DFT results

Within r2SCAN meta-GGA, substitutional tellurium next to an interstitial chlorine atom (Te_Si–Cl_i) in silicon-I (charge +1, C1 but nearly Cs symmetry, local vibrational mode: the only one, mainly a stretch of Si-Cl) (remark: may depend on the cell's size and k-points) is found to have an isotope shift of the harmonic wavenumber (³⁷Cl in place of ³⁵Cl at the defect's Cl) of -3.9 cm-1 and a Δω_harm (²⁸Si→³⁰Si, one Si at 2.07 Å from defect Cl) of -6.3 1/cm.

A phosphorus dopant on a silicon site next to a carbon self-interstitial (P_Si–C_i) in 4H-silicon carbide (4H polytype, charge 0, Cs symmetry, local vibrational mode: the 4th highest of 4, mostly of atoms other than the defect's C and P, in a phonon gap) was studied in r2SCAN meta-GGA (remark: its lab check passed, but had no case like this), where its harmonic isotopic shift Δν relative to ¹²C on ¹³C labeling of the defect's C atom equals -0.7 1/cm.